Calculated properties

When hexagonal La3CuAu2In3 in No. 189 is calculated with r2SCAN, the reflectivity for light of wavelength 450 nm is 47 %, the reflectivity for light of wavelength 550 nm is 59 %, the reflectivity for light of wavelength 633 nm is 59 % and the reflectivity for light of wavelength 650 nm is 59 %.
We ran r²SCAN+U shifted to the HSE06 gap on triclinic Ba4Ag2Mn2O2(AsO3)(AsO4)3 in No. 1 and found that its refractive index n for 589 nm light polarised at 4° to the c axis is 1.90, its RI (λ = 589 nm, close to the ac-plane normal) is 1.97 and its refractive index (589 nm, nearly ⊥ bc plane) is 1.99.